{"formula": "monoclinic HfVTe₄", "sg": "P2/m", "xc": "HSEsol", "magnetization M [Bohr magnetons per atom]": 0.27}
{"formula": "orthorhombic titanium(II) selenide (TiSe)", "sg": "Pnma", "xc": "PW91", "density of electronic states g(E) within roughly 0.2 eV on either side of the Fermi level [states/eV per atom]": 0.586}
{"formula": "B1 lithium bromide", "expt.": "band gap 7.6 eV (NaCl structure)", "xc": "RPBE+D3", "calculated Eg [eV]": 5.17}
{"formula": "orthorhombic ordered NiGe₀.₅Si₀.₅", "sg": "Pmc2₁", "xc": "PET-OMat-S (machine-learned potential)", "G_VRH [GPa]": 55.98, "Young's modulus (Voigt–Reuss–Hill average) [GPa]": 149.1}
{"formula": "B2NP", "sg": "P3m1", "xc": "PBE", "V/N [Å^3/atom]": 8.9}
{"formula": "orthorhombic MnFe₂Co₂(010) surface", "sg": "Imm2", "case": "6.9 Å thick", "xc": "PBEsol", "remark": "doubtful", "density of electronic states g(E) within roughly 0.2 eV on either side of the Fermi level [states/eV per atom]": 1.501, "spin polarization near the Fermi level [%]": -24.53, "maximum local spin moment [Bohr magnetons]": 2.777}
{"formula": "zinc-blende GaAs", "sg": "F-43m", "expt.": "formation enthalpy -71 kJ/mol, or -0.368 eV/atom (298 K)", "xc": "revPBE", "remark": "doubtful: it includes the strain energy of another functional's geometry", "E_form [eV per atom]": -0.35}
{"formula": "rhombohedral ordered Hf₀.₂Zr₀.₆Ti₀.₂N", "sg": "R3m", "case": "neutral nitrogen monovacancy (site 2 of 5), 40 atoms per supercell", "xc": "PBEsol", "density of electronic states g(E) within roughly 0.4 eV on either side of the Fermi level [states/eV per atom]": 0.333}
{"formula": "tetragonal In₃AsP₂(110) surface", "sg": "P4mm", "case": "8.5 Å thick", "xc": "PBE", "mean nearest-neighbour distance [angstrom]": 2.592, "separation of the film's two opposite outermost atomic planes [angstrom]": 5.843, "shortest interatomic contact [angstrom]": 2.338}
{"formula": "WMoSe4", "sg": "C2/m", "xc": "PET-OMAD-S+D3(BJ) (machine-learned potential)", "E_form [eV per atom]": -0.64}
{"formula": "tetragonal Li₂Ag₄ZnGa", "sg": "P4/mmm", "xc": "PBE", "remark": "doubtful: it includes the strain energy of another functional's geometry", "mixing energy relative to LiAg₂Ga and LiAg₂Zn in the Fm3̄m structure [meV/atom]": -2.643}
{"formula": "rock-salt nickel monohydride(110) surface", "case": "21.1 Å thick", "xc": "PBE", "remark": "doubtful", "density of electronic states g(E) within roughly 0.2 eV on either side of the Fermi level [states/eV per atom]": 0.485}
{"formula": "orthorhombic ordered PdSn₀.₅Ge₀.₅(100) surface", "sg": "Pmn2₁", "case": "7.1 Å thick", "xc": "PET-MAD-S 1.6 (machine-learned potential)", "surface energy [J/m2]": 1.11}
{"formula": "trigonal Sc₂NiAl₃", "sg": "P3̄m1", "xc": "PBEsol", "density of electronic states g(E) within roughly 0.4 eV on either side of the Fermi level [states/eV per atom]": 0.396, "G_VRH [GPa]": 36.10, "Young's modulus (Voigt–Reuss–Hill average) [GPa]": 96.13, "highest Gamma-point phonon wavenumber of the calculated cell [cm-1]": 376.1, "direction-averaged Drude plasma frequency [eV]": 3.556, "ħω_p,ab [eV]": 2.627}
{"formula": "trigonal Hg₃SeTe₂(112̄0) surface", "sg": "P3m1", "case": "9.0 Å thick", "xc": "PW91", "EA [eV]": 4.43}
{"formula": "trigonal InAl₅P₆", "sg": "P3m1", "case": "neutral phosphorus monovacancy (site 2 of 6), 48 atoms per supercell", "xc": "PBEsol", "remark": "doubtful: the moment doesn't fit the electron count, so bands are partly filled on this k-mesh", "total magnetic moment per cell [Bohr magnetons]": 0.559, "maximum local spin moment [Bohr magnetons]": 0.030}